Task: estimate the r2SCAN meta-GGA result for substitutional S on the Te site (STe) (6-fold site) in Sn2GeSeTe2 in P3m1, No. 156 (1-in-8 replacement).
Answer: substitution energy -0.27 eV

Q: What does SevenNet-l3i5 (machine-learned potential) give for substitutional La on the Ca site (LaCa) in Ca2Ge in I4/mmm, No. 139 ((001)-oriented, in-plane biaxial strain of +1.5%, 1 of 16 sites doped)?
A: The substitution energy is -0.20 eV.